Simulation summary

We ran a collision-limit estimate on r2SCAN-D4//PBE0-D3(BJ) on the gas-phase reaction GeH3(OiPr) → GeH2(OiPr) + H (remark: not checked against measurements) and found that its log10 k∞ (s⁻¹), upper bound, 200 °C is -19.7, its log10 k∞ (s⁻¹), upper bound, 300 °C is -13.3 and its log10 k∞ (s⁻¹), upper bound, 400 °C is -8.8. When gaseous SiMe3(NEtMe) (name: (ethylmethylamino)trimethylsilane) is calculated with ωB97X-D3(BJ), the Hirshfeld atomic charge of Si is 0.41 e, the net charge on each methyl ligand from Hirshfeld population analysis is -0.11 e and the Hirshfeld charge on the NEtMe ligand is -0.11 e. We ran ωB97M-V//ωB97X-D3(BJ) on gaseous Al(OiPr)2 (name: diisopropoxoaluminium) and found that its Al 3s AO contribution to the ionized MO (vertical ionization) is 47 %, its Al 3p AO contribution to the ionized MO (vertical ionization) is 27 %, its O 2p AO contribution to the ionized MO (vertical ionization) is 14 %, its hole-orbital weight outside the occupied free-atom shells (vertical ionization) is 5 % and its rms radius of the orbital vacated by ionization without geometry relaxation is 1.7 Å. When a free-standing wire, 1.16 nm across and running along [10-10], of Os [No. 194] (36-atom repeat unit, axial transport at 300 K) is calculated with PBEsol + non-self-consistent spin-orbit coupling on rescaled r2SCAN geometries (remark: not checked against measurements; functionals differ widely on its moments), the ballistic Landauer conductance at μ − EF = -0.2 eV is 5.38 G₀, the ballistic Landauer conductance at μ − EF = -0.1 eV is 5.90 G₀, the ballistic Landauer conductance at μ − EF = +0.1 eV is 5.67 G₀ and the ballistic Landauer conductance at μ − EF = +0.2 eV is 6.72 G₀. We ran r2SCAN+rVV10 on a monolayer of In2Se3 based on the α-In2Se3 structure (at -4% biaxial strain, uniform polarization reversal at fixed lattice, starting with the fourfold metal below and sixfold above, s is the path length over all atoms) (remark: not checked against measurements) and found that its energy relative to the start at s = 5.47 Å is 0 meV per 5-atom cell. When an O atom (bonded to 1 In, 1 Ga and 2 Zn; 2.93 Å from the defect) at an O vacancy holding two H (charge +2; as one H on metal and a hydroxyl; the missing O was bonded to 1 Ga and 3 Zn; nearest metals Ga at 1.7 Å, Zn at 2.1 Å, Zn at 2.2 Å, Zn at 2.7 Å and Ga at 3.0 Å) in non-crystalline In–Ga–Zn oxide with [In]:[Ga]:[Zn] = 1:3:2 is calculated with HSE06 on r2SCAN geometries (remark: such values missed their lab check; a learned potential made the glass; includes a lasting rearrangement of the glass), the oxygen-17 quadrupolar coupling C_Q is -3.06 MHz. We ran ωB97X-D3(BJ) on the reactant complex of the gas-phase ligand exchange Rh(C2H4)2(acac) + BH3 → RhH(C2H4)2 + BH2OC(CH3)(CHC(CH3)(O)) (singlet; acac: acetylacetonate) and found that its d(Rh–O) for the bond broken by the reaction is 2.14 Å, its MBO(Rh–O) for the bond broken during the reaction is 0.60, its d(B–H) for the bond broken by the reaction is 1.24 Å, its MBO(B–H) for the bond broken during the reaction is 0.84, its Rh–H separation for the bond created by the reaction is 2.08 Å and its Mayer bond order of the new Rh–H bond made by the reaction is 0.13. When the reaction Zr* + 4 F* + 4 SiCl4(g) → Zr vacancy + ZrCl4(g) + 4 SiFCl3(g) at a top Zr atom (originally bonded to 6 F) on amorphous-phase ZrF4 (surface unit cell of 1.39 nm²) is calculated with r2SCAN+rVV10 (remark: this method missed its lab check on which materials etch; one site of one small amorphous model), the overall reaction energy per atom removed is 1.59 eV.